Calculated properties

Within DFT (PBEsol), orthorhombic Co₃Ga₂Ge (Cmmm) (+1.2% [100]/[001] shear strain) is found to have a net magnetic moment μ of 0.24 μ_B/atom.